* CH2 on Ru(0001)-(1×1)-H with H in fcc hollow sites, coverage 0.99 per nm², intact: vdW-DF2 (remark: a bond of the surface opens) shortest bond from adsorbate C to surface H 1.09 Å